crystal	case	functional	remark	C_Q(¹¹⁵In) [MHz]	asymmetry η_Q of the quadrupole coupling tensor
amorphous InGaZnO4 of low density (5.24 g/cm³)	In atom (bonded to 5 O; 2.60 Å from the defect) at an O vacancy holding two H (charge 0; as two H on metals; the missing O was bonded to 2 Ga and 2 Zn; nearest metals Ga at 1.8 Å, Zn at 2.1 Å, Ga at 2.7 Å, Zn at 2.7 Å and Zn at 3.6 Å)	DFT (r2SCAN)	such values missed their lab check, which had only other elements; a learned potential made the glass; includes a lasting rearrangement of the glass; the sign means little, as η is near 1	234	0.93